{"compound": "monoclinic Ag2 Sb1 Sn1 Te4", "space_group": "P2/m", "system": "neutral silver-on-antimony antisite (Ag_Sb), 32-atom cell, chemical potentials of the pure elements", "method": "PBEsol", "E_f [eV]": 0.49}
{"compound": "orthorhombic Al2 Ga5 In1 N8", "space_group": "C222", "system": "neutral gallium-on-aluminum antisite (Ga_Al), 32-atom cell, chemical potentials of the pure elements", "method": "PBEsol", "E_f [eV]": 1.73}
{"compound": "triclinic As1 In2 N1", "space_group": "P1", "system": "neutral fluorine interstitial (F_i), 24-atom cell, chemical potentials of the pure elements", "method": "PET-MAD-S 1.6 (machine-learned potential)", "E_f [eV]": -2.66}
{"compound": "tetragonal Au4 In1 Si3 Sr2", "space_group": "P-4m2", "system": "neutral gold-site vacancy (V_Au) (site 1 of 3), 30-atom cell, chemical potentials of the pure elements", "method": "optPBE-vdW", "remark": "doubtful: it includes the strain energy of another functional's geometry", "E_f [eV]": 1.00}
{"compound": "trigonal Pt4 S1 Se2 Te5", "space_group": "P3m1", "system": "neutral platinum-site vacancy (V_Pt) (site 2 of 4), 36-atom cell, chemical potentials of the pure elements", "method": "mBEEF", "remark": "doubtful: it includes the strain energy of another functional's geometry", "E_f [eV]": 1.89}
{"compound": "RbKMgH4", "space_group": "I4mm", "system": "neutral K-on-Rb antisite, 63-atom cell, from the pure elements", "method": "PBEsol+D3", "remark": "doubtful: it includes the strain energy of another functional's geometry", "E_f [eV]": 0.01}
{"compound": "rhombohedral Co4 Cu1 Ti3", "space_group": "R-3m", "system": "neutral copper-on-titanium antisite (Cu_Ti) (8-fold site), 32-atom cell, chemical potentials of the pure elements", "method": "HSE06", "remark": "doubtful: it includes the strain energy of another functional's geometry", "E_f [eV]": 0.95}
{"compound": "rhombohedral Cd4 Se1 Te6 Zn3", "space_group": "R3m", "system": "neutral tellurium-on-cadmium antisite (Te_Cd) (site 1 of 4), 42-atom cell, chemical potentials of the pure elements", "method": "SOGGA", "remark": "doubtful: it includes the strain energy of another functional's geometry", "E_f [eV]": 2.07}
{"compound": "orthorhombic cobalt phosphosulfide", "space_group": "Pmn21", "system": "neutral cobalt-on-sulfur antisite (Co_S), 24-atom cell, chemical potentials of the pure elements", "method": "r2SCAN+rVV10", "E_f [eV]": 3.96}
{"compound": "rhombohedral Ge3 Sn1", "space_group": "R-3m", "system": "neutral germanium-on-tin antisite (Ge_Sn), 32-atom cell, Ge-rich growth conditions", "method": "r2SCAN", "E_f [eV]": 0.15}
{"compound": "CsPS3", "space_group": "Immm", "system": "neutral S vacancy (4-fold site), 40-atom cell, from the pure elements", "method": "HSE06", "remark": "doubtful: it includes the strain energy of another functional's geometry", "E_f [eV]": 0.91}
{"compound": "YSc3Ni4", "space_group": "R-3m", "system": "neutral Y vacancy, 32-atom cell, from the pure elements", "method": "PBEsol", "E_f [eV]": 2.98}
{"compound": "tetragonal Ca2 In1 Pd4 Sb3", "space_group": "P-4m2", "system": "neutral indium-on-antimony antisite (In_Sb) (4-fold site), 30-atom cell, chemical potentials of the pure elements", "method": "rev-vdW-DF2", "remark": "doubtful: it includes the strain energy of another functional's geometry", "E_f [eV]": -0.16}
{"compound": "InGa5As5Sb", "space_group": "Pm", "system": "neutral Ga vacancy (site 2 of 5), 24-atom cell, from the pure elements", "method": "PBEsol+D3", "remark": "doubtful: it includes the strain energy of another functional's geometry", "E_f [eV]": 3.16}
{"compound": "trigonal C2 Hf5 N4 Ti1", "space_group": "P-3m1", "system": "neutral hafnium-site vacancy (V_Hf) (site 2 of 3), 36-atom cell, chemical potentials of the pure elements", "method": "r2SCAN+SOC", "E_f [eV]": 1.97}
{"compound": "tetragonal Ag1 Ba2 In4 Zn3", "space_group": "P-4m2", "system": "neutral indium-on-zinc antisite (In_Zn) (5-fold site), 30-atom cell, chemical potentials of the pure elements", "method": "PET-MAD-S 1.6 (machine-learned potential)", "E_f [eV]": -0.29}
{"compound": "A15 Nb3Au", "system": "neutral niobium-site vacancy (V_Nb), 32-atom cell, Au-rich growth conditions", "method": "PBEsol", "E_f [eV]": 1.96}
{"compound": "monoclinic Mg3 O7 Zn4", "space_group": "C2", "system": "neutral oxygen-site vacancy (V_O) (site 2 of 4), 28-atom cell, chemical potentials of the pure elements", "method": "MACE-MPA-0+D3(BJ) (machine-learned potential)", "E_f [eV]": 4.81}
{"compound": "monoclinic I1 Pt1 Sr2", "space_group": "P21/m", "system": "neutral iodine-site vacancy (V_I), 32-atom cell, chemical potentials of the pure elements", "method": "r2SCAN+D3(BJ)", "remark": "doubtful: it includes the strain energy of another functional's geometry", "E_f [eV]": 3.95}
{"compound": "Mg2Ga3AlO8", "space_group": "R3m", "system": "neutral O vacancy (next to 1 Al and 3 Ga), 28-atom cell, from the pure elements", "method": "r2SCAN+rVV10", "E_f [eV]": 6.39}
{"compound": "Hf3Ta2S2Se8", "space_group": "Cm", "system": "neutral Hf vacancy (site 3 of 3), 30-atom cell, from the pure elements", "method": "rev-vdW-DF2", "remark": "doubtful: it includes the strain energy of another functional's geometry", "E_f [eV]": 5.35}
{"compound": "Nb2VAu2", "space_group": "I4/mmm", "system": "neutral Nb-on-Au antisite, 25-atom cell, from the pure elements", "method": "r2SCAN", "E_f [eV]": 1.08}
{"compound": "monoclinic Ba1 Mg2 Sb2", "space_group": "C2/c", "system": "neutral magnesium-on-antimony antisite (Mg_Sb), 40-atom cell, chemical potentials of the pure elements", "method": "MACE-MPA-0 (machine-learned potential)", "E_f [eV]": 2.43}
{"compound": "monoclinic Al7 As4 In1 P4", "space_group": "Pm", "system": "neutral arsenic self-interstitial (As_i), 32-atom cell, chemical potentials of the pure elements", "method": "HSE06", "remark": "doubtful: it includes the strain energy of another functional's geometry", "E_f [eV]": 3.53}
{"compound": "hexagonal Mo4 Nb1 P6 Ta1", "space_group": "P-6m2", "system": "neutral molybdenum-site vacancy (V_Mo) (site 1 of 2), 48-atom cell, chemical potentials of the pure elements", "method": "HSE06", "remark": "doubtful: it includes the strain energy of another functional's geometry", "E_f [eV]": 2.86}
{"compound": "tetragonal Ag1 Cu2 I4", "space_group": "I-4", "system": "neutral silver-site vacancy (V_Ag), 35-atom cell, chemical potentials of the pure elements", "method": "MACE-MPA-0 (machine-learned potential)", "E_f [eV]": 0.72}
{"compound": "Sc4PdGa3", "space_group": "Pmm2", "system": "neutral Sc vacancy (next to 3 Ga and 4 Pd), 32-atom cell, from the pure elements", "method": "r2SCAN+SOC", "remark": "doubtful: it includes the strain energy of another functional's geometry", "E_f [eV]": 3.21}
{"compound": "Al7P3As3Sb", "space_group": "Imm2", "system": "neutral P vacancy (site 1 of 3), 28-atom cell, from the pure elements", "method": "LDA", "remark": "doubtful: it includes the strain energy of another functional's geometry", "E_f [eV]": 4.02}
{"compound": "monoclinic Cd4 Mg2 S3 Se3", "space_group": "P2/m", "system": "neutral fluorine interstitial (F_i), 24-atom cell, chemical potentials of the pure elements", "method": "SevenNet-l3i5 (machine-learned potential)", "E_f [eV]": -2.08}
{"compound": "monoclinic Al1 Ga4 In1 Sb6", "space_group": "Cm", "system": "neutral gallium-site vacancy (V_Ga) (site 2 of 2), 36-atom cell, chemical potentials of the pure elements", "method": "r2SCAN+D4+SOC", "remark": "doubtful: it includes the strain energy of another functional's geometry", "E_f [eV]": 2.24}
{"compound": "tetragonal Cd1 Te5 Zn4", "space_group": "I-4", "system": "neutral tellurium self-interstitial (Te_i), 30-atom cell, chemical potentials of the pure elements", "method": "MACE-MPA-0 (machine-learned potential)", "E_f [eV]": 2.24}
{"compound": "monoclinic Mg1 S3 Te2 Zn4", "space_group": "Cm", "system": "neutral tellurium-site vacancy (V_Te) (next to 3 Mg and 1 Zn), 30-atom cell, chemical potentials of the pure elements", "method": "LDA", "remark": "doubtful: it includes the strain energy of another functional's geometry", "E_f [eV]": 1.87}